Calculated properties

With revPBE+D3(BJ), we obtain for Zn2Cd3S3Se2 in Cm (remark: doubtful: it includes the strain energy of another functional's geometry) a formation energy from the elements of -0.69 eV/atom.
With PET-OMat-S (machine-learned potential), we obtain for HfTaN2 in P-6m2 a formation energy from the elements of -1.45 eV/atom.